Simulation summary

TaN in P-6m2 (WC-type phase, under pure shear stress on (0001) along [2-1-10]) was studied in r²SCAN, where its Ta-N bond length (most elongated bond of this type) under a shear strain of 0% equals 2.226 Å, its Ta-N bond length (most elongated bond of this type) under a shear strain of 1.4% equals 2.239 Å, its Ta-N bond length (most elongated bond of this type) under a shear strain of 3.5% equals 2.261 Å, its Ta-N bond length (most elongated bond of this type) under a shear strain of 7% equals 2.301 Å, its Ta-N bond length (most elongated bond of this type) under a shear strain of 10.5% equals 2.344 Å and its Ta-N bond length (most elongated bond of this type) under a shear strain of 14% equals 2.391 Å.